With DFT (r2SCAN), we obtain for the (001) surface of Fe2As in P4/nmm (17.3 Å film) a N(E) within ~0.2 eV of E_F of 0.714 states/eV per atom, an electron spin polarization in an energy window around E_F of -25.51 % and a max. atomic spin moment m_s of 2.734 μB.
Calculations on delta-tungsten mononitride with DFT-PBE yield a N(E) within ~0.2 eV of E_F of 0.498 states/eV per atom and a mean Fermi velocity ⟨v_F⟩ of 7.207 10⁵ m/s.
Calculations on corundum-type titanium(III) oxide (0001) (9.3 Å thick film) with AM05 yield a N(E) within ~0.2 eV of E_F of 1.026 states/eV per atom.
With DFT-PBE, we obtain for the (11-20) surface of NiAl3 in R-3m (8.6 Å film) a N(E) within ~0.2 eV of E_F of 0.457 states/eV per atom.
Calculations on the (100) surface of Fe2Ni3 in C2/m (3.6 Å film) with DFT-PBEsol yield a N(E) within ~0.2 eV of E_F of 1.181 states/eV per atom, an electron spin polarization in an energy window around E_F of -70.87 % and a max. atomic spin moment m_s of 2.852 μB.
Calculations on a (0001) film of titanium (Ti) (thickness of about 14 Å, with substitution of the outermost Ti by Ag) with revPBE yield a N(E) within ~0.2 eV of E_F of 0.998 states/eV per atom.
With r2SCAN+SOC, we obtain for Ti2AgCu in P4mm a N(E) within ~0.2 eV of E_F of 0.547 states/eV per atom and a mean Fermi velocity ⟨v_F⟩ of 3.933 10⁵ m/s.
Calculations on the (110) surface of B2 GaCo in Pm-3m (8.2 Å film) with LDA (VWN) yield a N(E) within ~0.2 eV of E_F of 0.816 states/eV per atom.
With DFT-PBEsol, we obtain for Y2GaSn2As (010) in Amm2 (4.4 Å thick film) (remark: doubtful) a N(E) within ~0.2 eV of E_F of 0.512 states/eV per atom.
Calculations on Ti2CO (10-10) in R-3m (3.5 Å thick film) with DFT-PBE yield a N(E) within ~0.2 eV of E_F of 0.631 states/eV per atom.
With DFT-PBEsol, we obtain for ordered Si2.5Ge1.5C (100) in Imm2 (7.0 Å thick film) a N(E) within ~0.2 eV of E_F of 0.165 states/eV per atom.
With DFT-PBEsol, we obtain for PtAu (11-20) in P-6m2 (6.9 Å thick film) a N(E) within ~0.2 eV of E_F of 0.746 states/eV per atom.
Calculations on a (10-10) film of Pt2Al3 (thickness of about 11 Å, with substitution of the outermost Al by Ti) with DFT-PBE yield a N(E) within ~0.2 eV of E_F of 0.558 states/eV per atom.
With DFT-PBEsol, we obtain for TaW in C2/m a N(E) within ~0.2 eV of E_F of 0.663 states/eV per atom.
Calculations on the (010) surface of TaNbW2Si8 in Cmm2 (12.0 Å film) with DFT-PBEsol yield a N(E) within ~0.2 eV of E_F of 0.464 states/eV per atom.
Calculations on HfNiGeSi (100) in Pmn21 (7.8 Å thick film) with DFT (LDA) yield a N(E) within ~0.2 eV of E_F of 0.450 states/eV per atom.
With PBE+D3, we obtain for AgCu2AuSn2 (100) in I4mm (6.3 Å thick film) (remark: doubtful) a N(E) within ~0.2 eV of E_F of 0.401 states/eV per atom.
Calculations on tellurium (Te) in Pm-3m with DFT (LDA) yield a N(E) within ~0.2 eV of E_F of 0.527 states/eV per atom and a mean Fermi velocity ⟨v_F⟩ of 16.50 10⁵ m/s.
Calculations on IrCo (11-20) in R-3m (4.0 Å thick film) with DFT-PBE (remark: not the ground state) yield a N(E) within ~0.2 eV of E_F of 1.596 states/eV per atom, an electron spin polarization in an energy window around E_F of -33.94 % and a max. atomic spin moment m_s of 1.838 μB.
With DFT (LDA), we obtain for TiAg (100) in P4/nmm (5.7 Å thick film) a N(E) within ~0.2 eV of E_F of 1.097 states/eV per atom.
Calculations on HfZrTaS6 in Cm with PBE+D3(BJ) yield a N(E) within ~0.2 eV of E_F of 0.306 states/eV per atom.
With DFT (r2SCAN), we obtain for bcc lithium (110) (7.3 Å thick film) a N(E) within ~0.2 eV of E_F of 0.483 states/eV per atom.
With DFT-PBEsol, we obtain for the (11-20) surface of Hf4C3N in R-3m (4.9 Å film) a N(E) within ~0.2 eV of E_F of 0.476 states/eV per atom.
Calculations on the (010) surface of CoAuInBi in Pmn21 (14.2 Å film) with DFT-PBEsol yield a N(E) within ~0.2 eV of E_F of 0.777 states/eV per atom, an electron spin polarization in an energy window around E_F of -11.98 % and a max. atomic spin moment m_s of 0.789 μB.
With DFT-PBE, we obtain for MoCoSi in F-43m a N(E) within ~0.2 eV of E_F of 1.261 states/eV per atom, a mean Fermi velocity ⟨v_F⟩ of 1.820 10⁵ m/s and a max. atomic spin moment m_s of 0.347 μB.
Calculations on NbVN2 in P-6m2 with PW91 yield a N(E) within ~0.2 eV of E_F of 0.152 states/eV per atom and a mean Fermi velocity ⟨v_F⟩ of 2.411 10⁵ m/s.
Calculations on the (111) surface of CuRu3 in Pm-3m (4.3 Å film) with vdW-DF-cx yield a N(E) within ~0.2 eV of E_F of 1.428 states/eV per atom, an electron spin polarization in an energy window around E_F of 21.39 % and a max. atomic spin moment m_s of 0.297 μB.
Calculations on a sheet of iron thiogallate (FeGa2S4) in P-3m1 (2-layer) with DFT (LDA) yield a N(E) within ~0.2 eV of E_F of 0.590 states/eV per atom, an electron spin polarization in an energy window around E_F of -46.97 % and a max. atomic spin moment m_s of 3.159 μB.
With DFT (r2SCAN), we obtain for rock-salt hafnium carbide (110) (4.9 Å thick film) a N(E) within ~0.2 eV of E_F of 0.419 states/eV per atom.
Calculations on MgPb (100) in Pmma (8.0 Å thick film) with DFT-PBE (remark: doubtful: the k-mesh, or the interpolation on it, may be too coarse) yield a N(E) within ~0.2 eV of E_F of 0.633 states/eV per atom.
With DFT-PBEsol, we obtain for HfMoN2 (11-20) in P-6m2 (6.0 Å thick film) a N(E) within ~0.2 eV of E_F of 0.897 states/eV per atom.
Calculations on ordered Hf0.5Zr0.5N (11-20) in P-6m2 (9.5 Å thick film) with DFT-PBE yield a N(E) within ~0.2 eV of E_F of 0.502 states/eV per atom.